First-principles data

Hf [P63/mmc], V migration by the vacancy mechanism, on Hf's site, paired with a vacancy of Hf
functional: DFT (r2SCAN)
magnetic moment of V at the transition state: 2.58 Bohr magnetons
saddle-point relaxation volume: -12.3 Å^3
closest V-Hf contact in the saddle-point configuration: 2.58 angstrom

Ti2AlN [P63/mmc], V migration by the vacancy mechanism, on Al's site, paired with a vacancy of Al
functional: PBEsol on r2SCAN geometries
magnetic moment of V at the transition state: 0.56 Bohr magnetons